| crystal | system | functional | remark | slab energy in excess of the bulk crystal divided by the total area of both surfaces [J/m^2] | ΔE vs. bulk monoclinic (P21/c) [meV per cation] | magnitude of the vacuum-level offset between the two faces [eV] |
|---|---|---|---|---|---|---|
| t-Hf0.5Zr0.5O2 (110) slab in vacuum (P42/nmc, 2 cation layers) | indexed on a 3.6 × 3.6 × 5.2 Å cell, Hf and Zr in alternate planes, in-plane lattice relaxed, with areas as cut, bare, held to its symmetry | HSE06 on r2SCAN+rVV10 geometries | not checked against measurements; the film left that phase as it relaxed, and what it became depends on the search | 2.672 | 2311.7 | 0.00 |